DFT results

Within DFT-r2SCAN, interstitial Li in Li2SrGeO4 (space group P3121) is found to have an E_bind (single Li interstitial) of -1.10 eV, an insertion voltage for a single Li atom of -1.10 V, an effective volume of one added lithium atom of 9.0 Å3, a change in total magnetization of the cell upon insertion of one Li atom of 1 μB and an initial Li insertion voltage of -1.10 V.

Li at an interstitial site in zircon-type calcium chromate(VI) was studied in DFT-r2SCAN (remark: may include the filling of a band), where its E_bind (single Li interstitial) equals 2.08 eV and its insertion voltage for a single Li atom equals 2.08 V.

Within DFT-r2SCAN, Li at an interstitial site in silver orthovanadate (Ag₃VO₄) (space group C2/c) (remark: may include the filling of a band) is found to have an E_bind (single Li interstitial) of 1.58 eV and an insertion voltage for a single Li atom of 1.58 V.

Within r2SCAN+rVV10, interstitial Li in MgHfSe3 (space group Fddd) (remark: in a cell of 20 atoms, may include the filling of a band) is found to have an E_bind (single Li interstitial) of 1.19 eV and an insertion voltage for a single Li atom of 1.19 V.

Li at an interstitial site in magnesium hafnium selenide Mg₂Hf₃Se₈ (space group P2₁3) was studied in r2SCAN+rVV10 (remark: may include the filling of a band), where its E_bind (single Li interstitial) equals 1.31 eV and its insertion voltage for a single Li atom equals 1.31 V.